DFT results

Calculations on Sc3Co2Si3 in Cmcm, orthorhombic with r²SCAN yield a bulk modulus B of 126 GPa. Calculations on Ti2Ni2Pt2ZnAl in P-4m2, tetragonal with r²SCAN yield a bulk modulus B of 192 GPa. Calculations on SrCaMgBi2 in Cmc21, orthorhombic with r²SCAN+rVV10 yield a bulk modulus B of 35 GPa. Calculations on Sc3CuGa3Ge2 in P-62m, hexagonal with r²SCAN yield a bulk modulus B of 96 GPa. Calculations on ZrIr4Zn2Ga in P4/mmm, tetragonal with r²SCAN yield a bulk modulus B of 231 GPa. Calculations on Gd2Hf2O7 in C2/m with r²SCAN yield a bulk modulus B of 112 GPa. Calculations on TiNiGa in P63/mmc with r²SCAN yield a bulk modulus B of 155 GPa. With r²SCAN, we obtain for Zr6GaTe in I4/mmm, tetragonal a bulk modulus B of 104 GPa.